First-principles data

Q: What does LDA give for an isolated sheet of NbS₄Se₂W₂ in Cm, no. 8 (1 layer)?
A: The electronic density of states near the Fermi level (within about 0.2 eV) is 0.393 states/eV per atom.

Task: estimate the PBE result for a BrNTi₂(112̄0) slab in P6̄m2, no. 187 (4.6 Å film).
Answer: electron work function 3.4 eV

Task: estimate the PBE0@PBE result for a sheet of Mo2Se2STe (remark: doubtful).
Answer: conduction band minimum below the vacuum level 2.8 eV

Task: estimate the PBE+D3(BJ) result for NbS₂Se₂Sn in P2/m, no. 10.
Answer: ρ 5.322 g/cm³, mean nearest-neighbour distance 2.556 Å, lattice constant a 5.749 Å, cell length b 3.545 Å, c lattice constant 6.639 Å and lattice angle β of the conventional cell 90.35 degrees

Task: estimate the PBE result for a (110)-oriented film of silicon disulfide (about 10 Å thick, with Te for the outermost S).
Answer: mean nearest-neighbour distance 2.169 Å, out-of-plane distance between the outermost atoms 10.58 Å and distance from a substituent to the closest unsubstituted atom of the slab 2.310 Å

Q: What does PBE give for the (010) surface of Ge2N2O in Cmc21 (8.8 Å film)?
A: The conduction band minimum below the vacuum level is 5.0 eV.

Q: What does PBE0@PBE give for an α-PbO2-type germanium dioxide(010) slab (13.5 Å film)?
A: The conduction band minimum below the vacuum level is 5.8 eV.

Q: What does HSEsol give for ordered AlP₀.₂As₀.₆Sb₀.₂ in Imm2, no. 44?
A: The calculated smallest direct gap is 1.743 eV.

Task: estimate the MACE-MPA-0 (machine-learned potential) result for PtPdSi2 in Pmn21 (remark: without LO-TO splitting).
Answer: highest optical phonon frequency at Γ 349 1/cm

Task: estimate the PBE result for a hcp zirconium(101̄0) slab (8.3 Å film).
Answer: electron work function 4.3 eV
When Zr (α, P63/mmc) is measured, the work function is 4.05 eV.

Task: estimate the PBE result for a M'-type yttrium tantalate(010) slab (5.5 Å film).
Answer: mean nearest-neighbour distance 1.954 Å, vertical distance between the film's topmost and bottommost nuclei 4.562 Å and shortest interatomic distance d_min 1.847 Å

Q: What does r²SCAN give for an O substitutional on N in CN₂Ti₃ in P3̄m1, no. 164 (1 in 8)?
A: The electronic density of states near the Fermi level (within about 0.4 eV) is 0.381 states/eV per atom.

Q: What does PBEsol give for ordered Ga₀.₅Al₀.₅ in R3̄m, no. 166 (remark: doubtful)?
A: The electronic density of states near the Fermi level (within about 0.4 eV) is 0.370 states/eV per atom.

Q: What does LDA give for ordered Cd₀.₅Zn₀.₅Sn₀.₅Ge₀.₅O₃ in R3, no. 146?
A: The calculated widest gap in the density of states around EF is 1.374 eV and the calculated energy of the lowest unoccupied state relative to the highest occupied state is 1.374 eV.

Task: estimate the PET-OMat-S (machine-learned potential) result for AgLi₆Zn in R3̄m, no. 166.
Answer: compression modulus 24 GPa

Task: estimate the PBEsol result for the (10-10) surface of Mg2Pb in P-3m1 (5.9 Å film).
Answer: surface energy 0.6 J/m²

Q: What does LDA give for a neutral Al vacancy in AlGa₂P₃ in P3m1, no. 156 (24-atom cell) (remark: doubtful)?
A: The total spin magnetic moment of the cell is 0.000 Bohr magnetons and the largest local spin magnetic moment μ_spin is 0.000 Bohr magnetons.

Task: estimate the PBEsol result for the (110) surface of HfTiGe2Si2 in F222 (4.4 Å film).
Answer: electronic density of states near the Fermi level (within about 0.2 eV) 0.566 states/eV per atom

Task: estimate the r²SCAN result for a C40 tantalum digermanide(0001) slab (6.7 Å film).
Answer: electron work function 4.4 eV

Task: estimate the PBE result for an ordered Ge₀.₅Si₀.₅O₂(010) slab in Cmmm, no. 65 (6.1 Å film).
Answer: surface energy 0.7 J/m²

Q: What does r²SCANh give for Pb3ZrTi2O9 in Cmm2?
A: The calculated widest gap in the density of states around EF is 3.336 eV and the calculated energy of the lowest unoccupied state relative to the highest occupied state is 3.336 eV.

Task: estimate the GFN1-xTB (tight binding) result for a Nb substitutional on Ti in MoS₃SeTi in P3m1, no. 156 (1 in 4) (remark: doubtful: it relaxed to a cell whose proportions differ from the given one's by over 8%).
Answer: electronic density of states near the Fermi level (within about 0.4 eV) 0.398 states/eV per atom

Task: estimate the PBE result for Zr substituting for Y (site 2 of 2) in Y2TaNbO8 in C2 (1 in 4).
Answer: substitution energy 2.2 eV

Task: estimate the PBEsol+D3(BJ) result for a bismuth antimonide(112̄0) slab in R3m, no. 160 (9.0 Å film).
Answer: IP 4.3 eV